First-principles data

[r2SCAN+rVV10] In4Al2S9 (P21): mean atomic volume = 24.1 Å³ per atom